Compound	Case	Functional	Remark	Length of the new Si-H bond in the product [Å]
Si(100)(2×1)-Br, one Br atop each dimer atom	etch step (*Si)2(*SiBr)SiBr + H(g) → Si-H-Si, with the radical bridging the two atoms whose bond has parted (H• breaking the Si-Si dimer bond), lateral cell area of 1.18 nm²	r2SCAN+rVV10	its electronic state is in doubt	1.65